Simulation summary

compound & symmetry & system & functional & remark & result \\
\hline
orthorhombic LaNiRuGe$_{2}$ & F222, No. 22 & - & AM05 & - & density of states within about 0.4 eV of the Fermi level 0.658 states/eV per atom \\
orthorhombic InAl$_{2}$NP$_{2}$ & Imm2, No. 44 & (100) face, 3.8 Å film & PBEsol & - & ionization energy 5.9 eV \\
orthorhombic TaNbMoP$_{3}$ & Amm2, No. 38 & (010) face, 6.5 Å film & r2SCAN+SOC & doubtful: the cells may differ in a second way, such as a distortion that only some of them made, so their differences needn't come from the stated change & work function 4.3 eV \\
cubic CoNiZnGe & F-43m, No. 216 & - & HSE12s & - & theoretical band gap 0.0 eV \\
trigonal HfV$_{3}$Ga$_{2}$N$_{2}$ & P3m1, No. 156 & carbon substituting for nitrogen (next to 3 Hf and 3 V), 1 in 8 & r2SCAN & doubtful: the cell isn't fully relaxed & substitution energy 1.0 eV \\
K2SnBr4 & C2/m & (100) surface, 12.4 Å film & LDA & - & theoretical band gap 2.7 eV \\
monoclinic Au$_{2}$Ag$_{8}$In & C2/m, No. 12 & - & HISS & - & theoretical band gap 0.0 eV \\
monoclinic ordered In$_{0.2}$Al$_{0.8}$As$_{0.2}$Sb$_{0.2}$P$_{0.6}$ & Cm, No. 8 & - & HSE06 & - & mean distance from Sb to its 4 nearest neighbours 2.622 Å; mean distance from P to its 4 nearest neighbours 2.426 Å \\